Calculated properties

DFT (r2SCAN) gives tetragonal CaPtSi3 in I4mm, #107 a calculated density of 6.03 g/cc, a decomposition energy (negative if stable) of 12 meV/atom, a cohesive energy of 5.04 eV atom⁻¹ and a DOS at the Fermi level of 0.27 per eV per atom.
DFT (r2SCAN) predicts that trigonal OsIr3B in P3m1, #156 has a calculated density of 20.33 g/cc, a cohesive energy of 7.19 eV atom⁻¹ and a DOS at the Fermi level of 0.655 per eV per atom.
DFT (r2SCAN) predicts that tetragonal YNi2Si2 in I4/mmm, #139 has a calculated density of 5.89 g/cc, a decomposition energy (negative if stable) of -69 meV/atom, a cohesive energy of 5.43 eV atom⁻¹ and a DOS at the Fermi level of 0.58 per eV per atom.
r2SCAN+rVV10 predicts that orthorhombic ScRuP in Pnma, #62 has a calculated density of 6.56 g/cc, a decomposition energy (negative if stable) of 59 meV/atom, a cohesive energy of 6.06 eV atom⁻¹ and a DOS at the Fermi level of 0.33 per eV per atom.
r2SCAN+rVV10 gives CsCl-type KH in Pm-3m a calculated density of 1.79 g/cc, a decomposition energy (negative if stable) of 44 meV/atom and a cohesive energy of 1.89 eV atom⁻¹. When KH (Fm-3m) is measured, the density is 1.43 g/cm³ (298 K) and the cohesive energy is 88 kcal/mol.
DFT (r2SCAN) predicts that hexagonal Mo2CuBe3 in P63/mmc, #194 has a calculated density of 7.19 g/cc, a decomposition energy (negative if stable) of 8 meV/atom, a cohesive energy of 4.67 eV atom⁻¹ and a DOS at the Fermi level of 0.25 per eV per atom.
r2SCAN+rVV10 predicts that Cd3(BO3)2 in R-3c has a calculated density of 6.17 g/cc, a decomposition energy (negative if stable) of 49 meV/atom and a cohesive energy of 4.97 eV atom⁻¹.
r2SCAN+rVV10 gives LiGeBr3 in R3c a calculated density of 3.84 g/cc and a cohesive energy of 3.04 eV atom⁻¹.
DFT (r2SCAN) predicts that LiAlS2 in Pmc21 has a calculated density of 2.06 g/cc and a cohesive energy of 4.23 eV atom⁻¹.
DFT (r2SCAN) predicts that orthorhombic Nb2Be3 in Fdd2, #43 has a calculated density of 5.79 g/cc, a decomposition energy (negative if stable) of 28 meV/atom, a cohesive energy of 5.04 eV atom⁻¹ and a DOS at the Fermi level of 0.57 per eV per atom.
DFT-PBE gives cubic Ti2IrGa in Fm-3m, #225 a calculated density of 9.52 g/cc, a decomposition energy (negative if stable) of 132 meV/atom, a cohesive energy of 5.66 eV atom⁻¹ and a DOS at the Fermi level of 1.73 per eV per atom.
r2SCAN+rVV10 gives Cs2RbCdI4Cl in I4/mcm a calculated density of 4.36 g/cc and a cohesive energy of 2.72 eV atom⁻¹.
DFT (r2SCAN) predicts that LiZnSi2P in R3m has a calculated density of 3.04 g/cc, a decomposition energy (negative if stable) of 181 meV/atom and a cohesive energy of 3.37 eV atom⁻¹.
rev-vdW-DF2 predicts that K2MgH4 in I4/mmm has a calculated density of 1.64 g/cc and a decomposition energy (negative if stable) of -4 meV/atom.
r2SCAN+rVV10 gives GeP2 in I-42m a calculated density of 3.34 g/cc, a decomposition energy (negative if stable) of 23 meV/atom and a cohesive energy of 3.71 eV atom⁻¹.
r2SCAN+rVV10 gives Rb2KScBr6 in Fm-3m a calculated density of 3.37 g/cc, a decomposition energy (negative if stable) of 51 meV/atom and a cohesive energy of 3.54 eV atom⁻¹.
DFT (r2SCAN) predicts that orthorhombic BaNi2Ge2 in Pnma, #62 has a calculated density of 6.48 g/cc, a decomposition energy (negative if stable) of -32 meV/atom, a cohesive energy of 4.35 eV atom⁻¹ and a DOS at the Fermi level of 0.34 per eV per atom.
DFT (r2SCAN) gives rhombohedral Li3Al2 in R-3m, #166 a calculated density of 1.53 g/cc, a decomposition energy (negative if stable) of -8 meV/atom, a cohesive energy of 2.58 eV atom⁻¹ and a DOS at the Fermi level of 0.19 per eV per atom.
r2SCAN+rVV10 gives LaPtSn in F-43m a calculated density of 9.43 g/cc, a cohesive energy of 5.60 eV atom⁻¹ and a DOS at the Fermi level of 1.447 per eV per atom.
r2SCAN+D4 predicts that 2H β-GaSe has a calculated density of 5.00 g/cc and a decomposition energy (negative if stable) of -92 meV/atom. In experiments on GaSe (P63/mmc), the density is 5.03 g/cm³ (hexagonal).
r2SCAN+rVV10 gives rhombohedral Ca2O(OH)2 in R-3m, #166 a calculated density of 2.74 g/cc, a decomposition energy (negative if stable) of 12 meV/atom and a cohesive energy of 4.91 eV atom⁻¹.
DFT (r2SCAN) gives cubic PbAuSe in P213, #198 a calculated density of 10.69 g/cc, a decomposition energy (negative if stable) of 185 meV/atom, a cohesive energy of 3.19 eV atom⁻¹ and a DOS at the Fermi level of 0.19 per eV per atom.
DFT (r2SCAN) gives MgCuAs in F-43m a calculated density of 5.35 g/cc, a decomposition energy (negative if stable) of 52 meV/atom and a cohesive energy of 3.22 eV atom⁻¹.
DFT (r2SCAN) gives rhombohedral InGeP in R3m, #160 a calculated density of 4.87 g/cc and a cohesive energy of 3.43 eV atom⁻¹.
r2SCAN+rVV10 predicts that HgGa3 in Pm-3m has a calculated density of 8.85 g/cc, a cohesive energy of 2.28 eV atom⁻¹ and a DOS at the Fermi level of 0.346 per eV per atom.
r2SCAN+rVV10 predicts that tetragonal AgGa4 in P4/mmm, #123 has a calculated density of 6.74 g/cc, a cohesive energy of 2.94 eV atom⁻¹ and a DOS at the Fermi level of 0.376 per eV per atom.
DFT (r2SCAN) gives orthorhombic CsIn3O5 in Pmmm, #47 a calculated density of 6.47 g/cc and a cohesive energy of 4.17 eV atom⁻¹.
DFT (r2SCAN) predicts that hexagonal LaVGe3 in P63/mmc, #194 has a calculated density of 6.86 g/cc, a decomposition energy (negative if stable) of -45 meV/atom, a cohesive energy of 4.69 eV atom⁻¹ and a DOS at the Fermi level of 0.12 per eV per atom.
r2SCAN+rVV10 predicts that orthorhombic Cs2PbS3 in Cmcm, #63 has a calculated density of 4.53 g/cc, a decomposition energy (negative if stable) of 90 meV/atom and a cohesive energy of 3.23 eV atom⁻¹.
DFT-PBE predicts that tetragonal MoCrB2 in I41md, #109 has a calculated density of 7.47 g/cc, a decomposition energy (negative if stable) of 31 meV/atom, a cohesive energy of 6.23 eV atom⁻¹ and a DOS at the Fermi level of 0.47 per eV per atom.
r2SCAN+rVV10 predicts that monoclinic LiAl(CN2)2 in P2/m, #10 has a calculated density of 2.44 g/cc, a decomposition energy (negative if stable) of 47 meV/atom and a cohesive energy of 5.64 eV atom⁻¹.
r2SCAN+rVV10 predicts that orthorhombic SnRuSe in Pmn21, #31 has a calculated density of 8.49 g/cc, a decomposition energy (negative if stable) of -3 meV/atom and a cohesive energy of 4.63 eV atom⁻¹.